First-principles data

Task: estimate the rev-vdW-DF2//r2SCAN+rVV10 result for the reaction Si-H* + RuO4 → Si-(RuO4·H)* on α-cristobalite SiO2(101) with 4.9 Si-H per nm² (1.63 nm² cell) (remark: not checked against measurements).
Answer: reaction energy to the adsorbed products, relative to the separated reactants -2.73 eV

Q: What does transition-state theory on r2SCAN+rVV10 give for the reaction [C6H6N]* + Mo(CO)6 → [C6H6N]Mo(CO)5* + CO at a full inhibitor layer of aniline (bound by aniline → C6H6N* + ½ H2; 4.5 per nm²) on bare TiN(100) (1.78 nm² cell, gas at 10 Pa) (remark: not checked against measurements; from a constrained structure, not a true saddle; with estimated vibrations)?
A: The log10 of the prefactor of the reaction from the adsorbed state in s⁻¹ at 250 °C is 10.6 and the log10(k/s⁻¹) from the adsorbed state at 250 °C is -38.3.